SevenNet-0+D3(BJ) (machine-learned potential) predicts that monoclinic YTaS₄ (P2/m) has an atomic volume of 22 Å³/atom.
SG4 gives monoclinic LaScZr₂P₄ (P2/m) (periodic 1/1 multilayer) an atomic volume of 20 Å³/atom.